Simulation summary

crystal, symmetry, system, method, result
cubic Cr4InTe8, F-43m, up-up-down-down antiferromagnetic order, DFT-PBEsol, N(E) within ~0.4 eV of EF 0.443 states/eV per atom; maximum local spin moment 2.791 Bohr magnetons; E − E(FM start) 71.14 meV per Cr atom
rhombohedral LaNi4Al3, R-3m, -, DFT-PBEsol, N(E) within ~0.2 eV of EF 0.594 states/eV per atom
hexagonal Sr2PdLiAs2, P-6m2, -, DFT-HSE06, N(E) within ~0.2 eV of EF 0.188 states/eV per atom
trigonal LaScAl2O6, P-3m1, -, PET-OMat-S (machine-learned potential), cell volume per atom 12.1 Å³/atom